baddeleyite-type hafnium dioxide, yttrium-hydrogen pair (Y_{Hf}–H_{i}), charge +1, spin 1/2, about C1 symmetry, nucleus: Hf with 7 O at 2.06 to 2.19 Å, 2.17 Å from the atom with the most spin / PBEsol on HSE06 geometries (remark: the isotropic part lacks core polarization) / isotropic hyperfine coupling constant of ¹⁷⁷Hf: -12.0 MHz / ¹⁷⁷Hf anisotropic hyperfine parameter b (A∥ = a + 2b): -0.27 MHz